First-principles data

Al₃In₂PAs₄ (space group I4̄m2, No. 119)
functional: PBEsol
remark: without LO-TO splitting
top optical phonon: 402 cm⁻¹

CoWP (space group P6̄2m, No. 189)
functional: r2SCAN
volume: 12.0 Å³ per atom

InAuZr (space group Cmcm, No. 63)
functional: PET-OMAD-S (machine-learned potential)
elastic Debye temperature: 218.2 K

barium monoaluminate (space group Ama2, No. 40), ε_biax = +2% in the (001) plane
functional: GLLB-SC
calculated smallest direct gap: 7.634 eV
expt.: unstrained BaAl2O4 (P63): band gap = 5.8 eV (approximate)

In₄CuAu (space group P4/mmm, No. 123), ε_biax = +0.5% in the (110) plane
functional: r2SCAN
lowest optical phonon at the zone centre (negative if imaginary): 66.18 cm⁻¹

WTa₂Si₆ (space group C222, No. 21)
functional: rev-vdW-DF2
density of states within about 0.2 eV of the Fermi level: 0.271 states/eV per atom

PdPtFe₂ (space group P4/mmm, No. 123), ε_biax = +2.4% in the (001) plane
functional: HLE17
density of states within about 0.2 eV of the Fermi level: 0.864 states/eV per atom
mean Fermi velocity: 3.558 10⁵ m/s
spin polarisation near the Fermi level: -77.03 %
largest spin moment on one atom: 3.183 μB

SnRhSr (space group P4/nmm, No. 129)
functional: MACE-MPA-0 (machine-learned potential)
shear modulus (Hill average): 20.69 GPa
Young's modulus (Hill average): 52.70 GPa
elastic constant C11: 73.73 GPa
elastic constant C12: 20.72 GPa
elastic constant C13: 26.57 GPa
elastic constant C33: 55.26 GPa

Al₄C₂SSe (space group I4̄, No. 82)
functional: PET-OMat-S (machine-learned potential)
remark: without LO-TO splitting
top optical phonon: 738 cm⁻¹

Ga₂InBSb₄ (space group Pm, No. 6)
functional: MACE-MPA-0 (machine-learned potential)
shear modulus (Hill average): 20.04 GPa
Young's modulus (Hill average): 52.91 GPa
Poisson's ratio (Hill average): 0.320
Vickers hardness (empirical estimate): 3.026 GPa
longitudinal speed of sound in a polycrystal: 3.704 km/s
transverse speed of sound in a polycrystal: 1.906 km/s

Hg₃BeTeS₃ (space group R3m, No. 160), -1.6% [11̄00] uniaxial strain
functional: HSE06
volume: 24.5 Å³ per atom

AgCa₂LiBr₆ (space group R3, No. 146)
functional: r2SCAN
density: 3.872 g/cm³
mean distance to the nearest neighbour: 2.785 Å
lattice constant a: 7.137 Å
lattice constant c: 19.67 Å
mean distance from the Br site to its 4 nearest neighbours: 2.875 Å

AlGaScN₃ (space group P3m1, No. 156)
functional: PET-OMat-S (machine-learned potential)
elastic constant C44: 104.5 GPa
Poisson's ratio (Hill average): 0.255
longitudinal speed of sound in a polycrystal: 8.606 km/s
transverse speed of sound in a polycrystal: 4.935 km/s
elastic Debye temperature: 759.7 K

Ni₄Co₄AsP₃ (space group I4mm, No. 107)
functional: r2SCAN-L
density of states within about 0.4 eV of the Fermi level: 0.395 states/eV per atom

GaAlW₂S₈ (space group Cm, No. 8)
functional: optB88-vdW
volume: 19.0 Å³ per atom

IrCuAl4 (space group P4/mcc)
functional: PBEsol
lowest optical phonon at the zone centre (negative if imaginary): 67.31 cm⁻¹